DFT results

- O2 adsorbed on Ru(10-15) precovered with 1.8 (Cp) per nm², 1.69 nm² cell: RPBE//rev-vdW-DF2 (remark: the same calculation in rev-vdW-DF2 missed its lab check on clean surfaces; the program warned about an electronic state; an adsorbed state may be short-lived; only a state on top of the layer, and a chemisorbed one may have been missed; it may split as it lands) adsorbate binding energy (negative = attractive) -0.02 eV
- WF6 on the GaAs(100) 2×2 reconstruction, As-dimer terminated, one H per dimer, molecular adsorbate, areal density 0.78 nm⁻²: rev-vdW-DF2//r2SCAN+rVV10 (remark: not checked against measurements) electronic adsorption energy ΔE_ads, exothermic negative -0.19 eV
- Al(CH3CH(CH2)CH3)2(CH3) adsorbed on Al-terminated D023-ZrAl3(110): RPBE//rev-vdW-DF2 (remark: the same calculation in rev-vdW-DF2 missed its lab check; some starts fell apart, so it may be short-lived) adsorbate binding energy (negative = attractive) 0.01 eV, ΔE_f (vs. Al(s), CH4(g), H2(g)) 7.14 eV
- SiH2I2 adsorbed on Ni/Si-terminated NiSi(111) precovered with 1.9 acac per nm², 1.54 nm² cell, acac: acetylacetonate: r2SCAN+rVV10//rev-vdW-DF2 (remark: the same calculation in rev-vdW-DF2 missed its lab check on clean surfaces) adsorbate binding energy (negative = attractive) -0.67 eV
- Ga(CH3)3* on clean TiC(100), molecular adsorbate, areal density 0.82 nm⁻²: r2SCAN+rVV10 (remark: this method missed its lab check; at best metastable, as a reacted form is lower in r2SCAN+rVV10) electronic adsorption energy ΔE_ads, exothermic negative -1.54 eV
- Al(C2H5)2(acac) adsorbed on Al/Ru-terminated RuAl(110), acac: acetylacetonate: RPBE//rev-vdW-DF2 (remark: the same calculation in rev-vdW-DF2 missed its lab check) adsorbate binding energy (negative = attractive) 0.17 eV, formation energy ΔE_f with respect to solid aluminum and gaseous CH4, H2O and H2 7.89 eV
- B2H6 adsorbed on single-layer WSe2 without a substrate, molecular adsorbate, areal density 0.66 nm⁻²: rev-vdW-DF2//r2SCAN+rVV10 (remark: not checked against measurements) electronic adsorption energy ΔE_ads, exothermic negative -0.22 eV
- W(NtBu)2(NMe2)2 adsorbed on Ge(100)-(2×1), with one Cl on each dimer atom, molecular adsorbate, areal density 0.39 nm⁻²: HSE06-D3//r2SCAN+rVV10 (remark: not checked against measurements; the gap nearly closes, so it's sensitive to the cell and method) electronic adsorption energy ΔE_ads, exothermic negative -0.65 eV
- SiH4 on Si-terminated CoSi2(111) with 1.8 preadsorbed PF3 per nm², A = 1.12 nm²: r2SCAN+rVV10//rev-vdW-DF2 (remark: the same calculation in rev-vdW-DF2 missed its lab check on clean surfaces) adsorbate binding energy (negative = attractive) -0.24 eV, shift in adsorption energy vs. the clean surface (positive if weaker) -0.03 eV
- W(CO)6 adsorbed on aminated monoclinic HfO2(001), with 3.8 bridging NH2 and 3.8 bridging OH per nm², coverage 0.95 per nm², intact: r2SCAN+rVV10 (remark: not checked against measurements; the surface is metastable, as it has a lower form; at best metastable, as a reacted form is lower in r2SCAN+rVV10) electronic adsorption energy ΔE_ads, exothermic negative -0.65 eV
- RuCp2 adsorbed on GaN(0001), with H on three in four of the top Ga atoms, molecular adsorbate, areal density 0.95 nm⁻²: rev-vdW-DF2//r2SCAN+rVV10 (remark: not checked against measurements; the slab has an unscreened polarization field; a bond of the surface opens) electronic adsorption energy ΔE_ads, exothermic negative -0.71 eV
- Cl* on Si-terminated Mo3Si(110) with I preadsorbed at a coverage of 5.9 nm⁻², A = 1.35 nm²: RPBE//rev-vdW-DF2 (remark: the same calculation in rev-vdW-DF2 missed its lab check on clean surfaces) adsorbate binding energy (negative = attractive) -1.76 eV, shift in adsorption energy vs. the clean surface (positive if weaker) 1.11 eV
- HBr on Br-precovered Mo(321) (7.2 Br/nm²), A = 1.11 nm²: rev-vdW-DF2 (remark: this method missed its lab check on clean surfaces) adsorbate binding energy (negative = attractive) -0.29 eV, shift in adsorption energy vs. the clean surface (positive if weaker) 0.31 eV
- CH4 on the pristine SrO-terminated (001) surface of tetragonal SrTiO3, molecular adsorbate, areal density 0.83 nm⁻²: r2SCAN+rVV10 (remark: the real surface's reconstruction is left out) electronic adsorption energy ΔE_ads, exothermic negative -0.24 eV
- Al(hfac)I2 adsorbed on Al/Cu-terminated θ-CuAl2(101), hfac: hexafluoroacetylacetonate: rev-vdW-DF2 (remark: this method missed its lab check; some starts fell apart, so it may be short-lived) adsorbate binding energy (negative = attractive) -1.88 eV, energy of formation with respect to Al(s), HI(g), H2O(g), CH4(g), HF(g) and H2(g) 4.22 eV
- EtOH adsorbed on hydroxylated α-Al2O3(0001), with 5.1 terminal OH and 5.1 bridging OH per nm², molecular adsorbate, areal density 0.73 nm⁻²: RPBE-D3//r2SCAN+rVV10 (remark: not checked against measurements; a bond of the surface opens) electronic adsorption energy ΔE_ads, exothermic negative -0.98 eV
- cyclo[CH2CH2CH2CHCH]* on Al-terminated NiAl(100): r2SCAN+rVV10//rev-vdW-DF2 (remark: the same calculation in rev-vdW-DF2 missed its lab check) adsorbate binding energy (negative = attractive) -1.92 eV, ΔE_f [CH4(g)/H2(g) reference] 3.50 eV
- Mo(CO)6 on Si(100)-(2×1) with each dimer atom capped by a single F, molecular adsorbate, areal density 0.85 nm⁻²: rev-vdW-DF2//r2SCAN+rVV10 (remark: not checked against measurements) electronic adsorption energy ΔE_ads, exothermic negative -0.50 eV
- dimethylaminotrimethylsilane (DMATMS) inhibitor on uncovered Ag(111), molecular adsorbate, areal density 0.87 nm⁻²: rev-vdW-DF2 (remark: the same calculation in r2SCAN+rVV10 missed its lab check) electronic adsorption energy ΔE_ads, exothermic negative -0.65 eV
- CO-precovered Ir(211) (9.1 CO per nm²) with adsorbed CH3, A = 1.09 nm²: rev-vdW-DF2 (remark: this method missed its lab check on clean surfaces) adsorbate binding energy (negative = attractive) -1.86 eV, shift in adsorption energy vs. the clean surface (positive if weaker) 0.85 eV
- SiCl4 adsorbed on silicon-terminated IrSi(011) (lattice axes b < a < c) with a precoverage of 5.1 F per nm², A = 1.57 nm²: r2SCAN+rVV10//rev-vdW-DF2 (remark: the same calculation in rev-vdW-DF2 missed its lab check on clean surfaces) adsorbate binding energy (negative = attractive) -0.56 eV, shift in adsorption energy vs. the clean surface (positive if weaker) -0.04 eV
- atomic N adsorbed on hydroxylated MgO(111), with 13.1 bridging OH per nm², surface concentration 1.09E14 cm-2: ωB97M-V//r2SCAN+rVV10 (remark: not checked against measurements; at best metastable, as a reacted form is lower in r2SCAN+rVV10) electronic adsorption energy ΔE_ads, exothermic negative -0.07 eV, adsorption energy using one-half the total energy of free N2 as the zero 4.94 eV
- CH3 adsorbed on Si-terminated tetragonal MoSi2(112) precovered with 6.5 CH3 per nm², A = 1.24 nm²: RPBE//rev-vdW-DF2 (remark: the same calculation in rev-vdW-DF2 missed its lab check on clean surfaces; the surface itself rearranges; the layer rearranges into a higher form than its reference, and a lower one may exist; the layer has a lower arrangement that the search missed; may include a further rebuilding of the surface) adsorbate binding energy (negative = attractive) -0.60 eV, shift in adsorption energy vs. the clean surface (positive if weaker) 1.89 eV
- MoOI3 adspecies on the Si termination of Mo5Si3(110): RPBE//rev-vdW-DF2 (remark: the same calculation in rev-vdW-DF2 missed its lab check) adsorbate binding energy (negative = attractive) -2.10 eV, formation energy ΔE_f with respect to solid molybdenum and gaseous HI, H2O and H2 -3.06 eV
- Cl* on Si-terminated TaSi2(10-12) with N(CH3)2* preadsorbed at a coverage of 3.9 nm⁻², A = 1.53 nm²: RPBE//rev-vdW-DF2 (remark: the same calculation in rev-vdW-DF2 missed its lab check on clean surfaces) adsorbate binding energy (negative = attractive) -2.68 eV, shift in adsorption energy vs. the clean surface (positive if weaker) 0.42 eV
- H2 adsorbed on Rh(111) precovered with 7.9 NH per nm², 1.01 nm² cell: r2SCAN+rVV10//rev-vdW-DF2 (remark: the same calculation in rev-vdW-DF2 missed its lab check on clean surfaces; the slab's lower magnetic state isn't used) adsorbate binding energy (negative = attractive) -0.12 eV
- HCOOH adsorbed on bare In0.5Ga0.5As(110), coverage 0.69 per nm², intact: rev-vdW-DF2//r2SCAN+rVV10 (remark: the same calculation in r2SCAN+rVV10 missed its lab check; the alloy is an ordered stand-in) electronic adsorption energy ΔE_ads, exothermic negative -0.69 eV
- GaMe3 adsorbed on bare anatase TiO2(001), coverage 0.78 per nm², intact: ωB97M-V//r2SCAN+rVV10 (remark: not checked against measurements; partly dissociated, with a bond stretched by over 18%; the real surface's reconstruction is left out; the surface is metastable, as it has a lower form; a bond of the surface opens) electronic adsorption energy ΔE_ads, exothermic negative -1.73 eV
- AlEt3 adsorbed on bare β-Si3N4(0001), molecular adsorbate, areal density 0.67 nm⁻²: r2SCAN+rVV10 (remark: not checked against measurements; counts from the monomer, though the vapour can be largely dimers; the surface is metastable, as it has a lower form; at best metastable, as a reacted form is lower in r2SCAN+rVV10) electronic adsorption energy ΔE_ads, exothermic negative -4.34 eV
- SiH3N(CH3)2 adsorbed on Si-terminated tetragonal WSi2(112) precovered with 6.4 Br per nm², 1.24 nm² cell: RPBE//rev-vdW-DF2 (remark: the same calculation in rev-vdW-DF2 missed its lab check on clean surfaces; the surface itself rearranges; the layer has a lower arrangement that the search missed) adsorbate binding energy (negative = attractive) 0.38 eV
- Ti(N(CH3)2)2Cl2 adsorbed on Al-terminated Al3Ti(110) precovered with 5.0 C2H5 per nm², A = 1.4 nm²: RPBE//rev-vdW-DF2 (remark: the same calculation in rev-vdW-DF2 missed its lab check on clean surfaces) adsorbate binding energy (negative = attractive) 0.26 eV
- AlCl3 adsorbed on Al/Ir-terminated IrAl(110) precovered with 2.9 CH2CHCH2 per nm², 1.02 nm² cell: rev-vdW-DF2 (remark: this method missed its lab check on clean surfaces) adsorbate binding energy (negative = attractive) -2.49 eV, shift in adsorption energy vs. the clean surface (positive if weaker) -0.41 eV